First-principles data

crystal & case & method & remark & initial-state O 1s core-level binding energy shift relative to the O average in the defect-free film [eV] & initial-state O 1s core-level binding energy shift relative to the same atom in the defect-free structure [eV] \\
\hline
low-density a-InGaZnO₄ (ρ = 4.75 g/cm³) & O atom (bonded to 1 In, 1 Ga and 1 Zn; 3.86 Å from the defect) at interstitial H (charge -1; as a hydroxyl; nearest metals Ga at 2.3 Å, Zn at 2.4 Å, In at 2.6 Å, Zn at 2.9 Å and In at 3.0 Å) & r2SCAN & not checked against measurements; a learned potential made the glass; metals trap two of the electrons, and in HSE06 such forms are almost never as stable as charge +1; without the cell's charged background, about 0.2 eV higher per unit of positive charge; with the core hole its sign may differ & 0.11 & -0.09 \\